1. (101̄1) MgRh₂Bi₄ surface (R3̄m, No. 166), thickness t = 11.6 Å: r²SCAN surface energy 0.68 J/m2
2. (100) W₂B₃ surface (Imm2, No. 44), thickness t = 9.1 Å: HSE calculated band gap 0.00 eV